{"compound": "Ba₃Sc₂ZrO₉", "space_group": "P3̄m1", "method": "LDA", "electronic density of states near the Fermi level (within about 0.4 eV) [states/eV per atom]": 0.792}
{"compound": "AgBiO₂", "space_group": "C2/m", "method": "RS-DDH", "calculated minimum vertical band gap [eV]": 3.595}
{"compound": "Mg₂SiSe₄", "space_group": "I4̄2m", "method": "r²SCAN", "lowest zone-center optical phonon frequency (negative if imaginary) [1/cm]": 64.12, "relative permittivity εr (electronic contribution, averaged over directions)": 4.560, "orientationally averaged refractive index in the long-wavelength limit": 2.135, "ne − no": 0.013}
{"compound": "Ni2Cd3", "space_group": "P-3m1", "method": "MS-B86bl", "electronic density of states near the Fermi level (within about 0.2 eV) [states/eV per atom]": 0.587}
{"compound": "Cs₃KAu₂AsP", "space_group": "Pm", "system": "biaxial ε∥ = +2%, (001) plane", "method": "r²SCAN", "remark": "doubtful", "relative permittivity εr (electronic contribution, averaged over directions)": 6.230, "orientationally averaged refractive index in the long-wavelength limit": 2.496}
{"compound": "wurtzite BeO", "space_group": "P6₃mc", "system": "+3.6% [11̄00] uniaxial strain", "method": "revM11", "calculated minimum vertical band gap [eV]": 15.37, "experimental value": "unstrained BeO (wurtzite, P63mc): band gap = 10.59 eV"}
{"compound": "Cs₄PdPtH₄", "space_group": "Cmmm", "method": "HSE06", "ω_max(Γ) of the simulation cell [1/cm]": 1950, "ΔH_mix relative to Cs₂PdH₂ (I4/mmm) and Cs₂PtH₂ (I4/mmm) [meV atom⁻¹]": -0.331}
{"compound": "RuPt₇", "space_group": "Fm3̄m", "method": "TM", "electronic density of states near the Fermi level (within about 0.2 eV) [states/eV per atom]": 1.579}
{"compound": "Sr₂BiSbO₆", "space_group": "R3̄", "system": "P = 8 GPa", "method": "r²SCAN", "volume [Å3/atom]": 14.0}
{"compound": "Pb5SSe2Te2", "space_group": "R3m", "method": "PET-MAD-S 1.6 (machine-learned potential)", "volume [Å3/atom]": 31.1}
{"compound": "LiCuSc₂Te₄", "space_group": "I4̄2m", "method": "MVS", "calculated band gap [eV]": 1.70}
{"compound": "HfPdNi2Ge2", "space_group": "P4mm", "system": "+1% biaxial strain in the (001) plane", "method": "r²SCAN", "out-of-plane strain normal to (001) [%]": -1.190}
{"compound": "Cu₃TaS₃Te", "space_group": "R3m", "method": "LDA", "ΔHf [eV/atom]": -0.58}
{"compound": "Fr₄ZnAsP", "space_group": "R3m", "method": "PBEsol", "remark": "doubtful", "relative permittivity εr (electronic contribution, averaged over directions)": 6.153, "orientationally averaged refractive index in the long-wavelength limit": 2.481}
{"compound": "Zr2SSeTe2", "space_group": "P3m1", "system": "+1% uniaxial strain along [11-20]", "method": "r2SCAN+D3(BJ)", "electronic density of states near the Fermi level (within about 0.2 eV) [states/eV per atom]": 0.112, "energy relative to the unstrained structure [meV atom⁻¹]": 0.664, "σ_uniaxial (tensile > 0) [GPa]": 0.838}
{"compound": "Mg2GaAl2", "space_group": "P2/m", "method": "PBEsol", "electronic density of states near the Fermi level (within about 0.2 eV) [states/eV per atom]": 0.393, "direction-averaged ωp [eV]": 9.117, "orientationally averaged ρλ figure of merit [10⁻¹⁶ Ω m²]": 7.481}